According to hybrid DFT (HSE06), SbSnPS6 (R3, rhombohedral) has a calculated smallest direct gap of 1.292 eV.
At the hybrid DFT (HSE06) level, Cs2Rb2KCuSb2 (R-3m, rhombohedral) (-2% biaxial strain in the (10-10) plane) shows a calculated smallest direct gap of 1.547 eV, an energy relative to the unstrained cell of 2.883 meV/atom and a mean in-plane stress, positive in tension of -0.545 GPa.